Simulation summary

Q: What does r²SCAN give for the B-Ga pair (B_Ga–Ga_i) in wurtzite GaN (#186) (charge +1)?
A: The Bader atomic charge at a single N site (distance to defect centre: 1.3 Å) is -2.00 e, the Bader atomic charge at a single Ga site (distance to defect centre: 1.9 Å) is 1.43 e, the Ga Bader charge averaged over 2 atoms located 2.4 Å from the center of the defect is 1.60 e, the Bader atomic charge at a single Ga site (distance to defect centre: 2.5 Å) is 1.62 e, the N Bader charge averaged over 3 atoms located 3.0 Å from the center of the defect is -1.60 e and the Bader atomic charge at a single N site (distance to defect centre: 3.1 Å) is -1.60 e.

Task: estimate the r²SCAN on r²SCAN+rVV10 geometries result for an N atom (in C7H14HfN3; bonded to 2 H, N and Hf; donating an H bond to N) of the adsorbed product of the step N-Hf(C5H5)(NMe2)2* + N2H4 → N-Hf(C5H5)(NMe2)(NHNH2)* + HNMe2 (earlier: HfCp(NMe2)3 binds at N-H and loses NMe2 as HNMe2) on (0001)-oriented β-Si3N4 with surface concentrations of 6.0 × 10¹⁴ NH2/cm² and 6.0 × 10¹⁴ NH/cm² (coverage 0.67 per nm²) (remark: the product may have lower forms).
Answer: net Bader charge of the nitrogen atom in the ground state -0.90 e, Q_Bader of N (final state, incl. core-hole charge) -1.00 e and number of electrons gained by the adsorbate on core-hole formation from Bader analysis, which overestimates the charge transfer 0.15